Calculated properties

* outward diffusion of C at the Ir(111) surface, 1.7 C atoms/nm², from its most stable site up to 2.15 Å deep to that on the surface: BEEF-vdW + harmonic transition-state theory on rescaled rev-vdW-DF2 geometries and vibrations log10 of the rate constant in s⁻¹ (200 °C) 9.3, log10 of the rate constant in s⁻¹ (300 °C) 9.9, log10 of the rate constant in s⁻¹ (400 °C) 10.4
* inward diffusion of H at the Si-terminated tetragonal MoSi2(112) surface, the most weakly bound atom of an adsorbed layer of 9.7 H atoms/nm² (8 per cell), with the others left on the surface, from its most stable site up to 2.15 Å deep to that 2.15 to 4.3 Å deep, no tunneling: BEEF-vdW + harmonic transition-state theory on rescaled rev-vdW-DF2 geometries and vibrations (remark: not checked against measurements) log10 of the rate constant in s⁻¹ (200 °C) 10.2, log10 of the rate constant in s⁻¹ (300 °C) 10.8, log10 of the rate constant in s⁻¹ (400 °C) 11.1
* C diffusion into the Si-terminated NiSi$_{2}$(111) surface, 2.0 C atoms/nm², from its most stable site on the surface to that up to 2.58 Å deep: r2SCAN+rVV10 + harmonic transition-state theory on rescaled rev-vdW-DF2 geometries and vibrations (remark: not checked against measurements) log10 of the rate constant in s⁻¹ (200 °C) 2.5, log10 of the rate constant in s⁻¹ (300 °C) 4.3, log10 of the rate constant in s⁻¹ (400 °C) 5.6